* tetragonal Cs₃TlCl₄ (#139): r2SCAN+D3(BJ)-ATM mean electron effective mass 0.81 electron masses
* rhombohedral Ba₄MgTe₅ (#166): GAM (remark: doubtful) mean electron effective mass 0.28 electron masses
* SrCaZrPbO6 (R3): WC mean electron effective mass 0.61 electron masses
* orthorhombic Al₄PAs₂Sb (#25): PBEsol mean electron effective mass 0.26 electron masses
* Sn3SbO4F3 (R3): r2SCAN+rVV10 (remark: doubtful) mean electron effective mass 1.67 electron masses
* Sr2MnTeO6 (Fm-3m): r2SCAN (remark: not the ground state) mean electron effective mass 0.34 electron masses
* tetragonal ordered Sr₀.₈Ba₀.₂S (#139): r2SCAN mean electron effective mass 0.45 electron masses
* rhombohedral Al₃PO₇ (#160): BEEF-vdW mean electron effective mass 0.44 electron masses
* Na2PdO2 (Cmc21): PBEsol (remark: doubtful) mean electron effective mass 1.33 electron masses
* rhombohedral MgCdZn₃Se₅ (#160): PBEsol mean electron effective mass 0.10 electron masses
* orthorhombic ordered Cd₀.₇₅Zn₀.₂₅Te (#25): r2SCAN mean electron effective mass 0.10 electron masses
* hexagonal KScPo₂ (#194): r2SCAN mean electron effective mass 0.69 electron masses
* monoclinic Cs₂Te₅ (#12): AM05 mean electron effective mass 0.28 electron masses
* monoclinic Ga₂SSe₂ (#9): optB88-vdW mean electron effective mass 0.18 electron masses
* BaCu2HfTe4 (I222): BLYP mean electron effective mass 0.51 electron masses
* Na3Ag2F4Br (Cm): PBEsol mean electron effective mass 0.46 electron masses